Simulation summary

cubic PtAl (space group P2_13, No. 198), free-standing 1.72 nm thick (110) film, 30 atomic layers, both faces Al-terminated and cut 0.65 Å above the next Al/Pt layer, 300 K, current along [1-10] by r2SCAN (remark: not checked against measurements) -> ballistic conductance per width 8.19 G₀/nm, ballistic conductance per cross-sectional area 0.368 ×10¹⁵ S/m², ratio to the bulk's ballistic conductance per area 1.88, ratio to the bulk's conductivity (at the same constant relaxation time) 1.42
polar Pca2₁ phase of ZrO2 with 9.38 cat.% Zn and compensating vacancies on 4.69% of O sites, stress-free, one quasi-random Zr29Zn3O61 cell by PBEsol (remark: not checked against measurements) -> Hill bulk modulus 192 GPa, Hill shear modulus 80 GPa
Σ21 (111) twist grain boundary in fcc Cu by LAK + Landauer transport (remark: the same calculation in r2SCAN missed its lab check) -> specific resistance 0.102 fΩ m², mean electron reflection probability 10.2 %, Landauer conductance per area 1.001 ×10¹⁵ S/m²
Ta (space group Im-3m), Bi on Ta's site at the 1/2⟨111⟩ screw dislocation, Burgers vector 1/2⟨111⟩, line along ⟨111⟩, one defect per 8.5 Å of line by PBEsol (remark: the same calculation in r2SCAN missed its lab check) -> binding energy to the dislocation (positive if they attract) 0.10 eV
gaseous Hf(tBu)(OMe)3, name: (tert-butyl)trimethoxohafnium by ωB97X-D3(BJ) -> zero-point energy 6.659 eV
bare Si(100), with buckled dimers (p(2×2)), intact adsorbed SiH3(NMe2), coverage 0.85 per nm² by r2SCAN on r2SCAN+rVV10 geometries (remark: at best metastable, as a reacted form is lower) -> shift of the vacuum level by the adsorbate (relative to the adsorbate-free surface) -1.02 eV
amorphous SiO2 surface with an OH density of 4.1 nm⁻², reaction O-H* + Hf(NEtMe)4 → O-Hf(NEtMe)3* + HNEtMe (first ligand exchange), 1.45 nm² cell by transition-state theory on ωB97M-V//r2SCAN+rVV10 (remark: r2SCAN+rVV10 missed its lab check on barriers; a barrierless path may exist; a lower path may exist; one patch of a glass that a learned potential made) -> log10 of the rate constant of crossing the barrier in s⁻¹ (from the adsorbed state, 100 °C) 10.6, log10 of the rate constant of crossing the barrier in s⁻¹ (from the adsorbed state, 200 °C) 11.0, log10 of the rate constant of crossing the barrier in s⁻¹ (from the adsorbed state, 300 °C) 11.3, log10 of the rate constant of crossing the barrier in s⁻¹ (from the adsorbed state, 400 °C) 11.5
Ge-doped rocksalt Al0.75Sc0.25N with Ge on 18.8% of cation sites and charge-compensating cation vacancies on 6.25%, stress-free, one quasi-random Al24Sc12Ge9N48 cell by HSE06 on r2SCAN+rVV10 geometries (remark: this method missed its lab check) -> theoretical band gap (counting any defect levels) 2.94 eV
alpha-gallium oxide, P(Ga), neutral, averaged over directions by HSE06 (partly with r2SCAN force constants) + T-matrix and Boltzmann transport (remark: the same calculation in r2SCAN missed its lab check) -> threshold defect concentration (lowering the lattice thermal conductivity at 300 K by 10%) 7.1e+19 cm⁻³
free-standing Hf0.5Zr0.5O2 slab (parent phase: monoclinic P21/c, orientation: (001), cation layers: 5), Hf and Zr in alternate planes, bare by r2SCAN+rVV10 (remark: not checked against measurements) -> effective coordination number in cation layer 1 (counted from the face with the higher vacuum level) 4.9, effective coordination number in cation layer 2 (counted from the face with the higher vacuum level) 6.3, effective coordination number in cation layer 3 (counted from the face with the higher vacuum level) 6.5, effective coordination number in cation layer 4 (counted from the face with the higher vacuum level) 6.2, effective coordination number in cation layer 5 (counted from the face with the higher vacuum level) 4.9
adsorbate-free W(110), surface W atom (bonded to 10 W, and to O of the adsorbate; 0.1 Å above the adsorbate-free surface's top heavy atom) beside reacted AlMe2(OiPr) (split into C4H10AlO (on W) and CH3 (on W)), coverage 0.88 per nm² by r2SCAN on r2SCAN+rVV10 geometries (remark: other products may be lower) -> Bader charge of W (ground state) 0.29 e, Bader charge of W (with the core hole, counting its charge) -0.30 e
reaction Al(N(CH3)3)* → Al* + N(CH3)3* on Rh(111) precovered with 11.9 AlF per nm², 1.01 nm² cell by RPBE//rev-vdW-DF2 (remark: the layer rearranges into a higher form than its reference, and a lower one may exist; the search may have missed a lower arrangement of the layer; only an estimate, as no saddle converged; the top lies below the separated reactants or products) -> activation barrier from the adsorbed reactant -0.15 eV, reverse activation barrier from the separately adsorbed products 0.18 eV